Computed values

Cs2PbSnI3Cl3 (No. 47) / GGA-PBEsol (remark: doubtful: it includes the strain energy of another functional's geometry) / ΔE_mix vs. P4/mmm Cs2PbSnCl6 and P4/mmm Cs2PbSnI6: 33.37 meV per atom